Simulation summary

* AuBiPb (space group P3m1): PBEsol DOS near E_F (about ±0.2 eV) 0.462 states/eV per atom, Fermi velocity averaged over the Fermi surface 9.486 10⁵ m/s
* LaAgPb2Al (space group I-4m2): LAK DOS near E_F (about ±0.2 eV) 0.375 states/eV per atom